Simulation summary

## a-HfO2 slab with 6.7 surface OH per nm², bis(cyclopentadienyl)dimethylhafnium adsorbed on a full inhibitor layer of acetylacetone (enol) (bound by Hacac + OH* → C5H7O2* + H2O; 3.3 per nm²), less one molecule per cell,, in-plane cell area 1.19 nm²
transition-state theory on HSE06-D3(BJ)//r2SCAN+rVV10 results
remark: not checked against measurements; one patch of a glass that a learned potential made; with estimated vibrations
Arrhenius activation energy of molecular desorption (250 °C): 0.58 eV
log10 of the rate constant of molecular desorption in s⁻¹ (150 °C): 10.9
log10 of the rate constant of molecular desorption in s⁻¹ (250 °C): 12.2
log10 of the rate constant of molecular desorption in s⁻¹ (350 °C): 13.1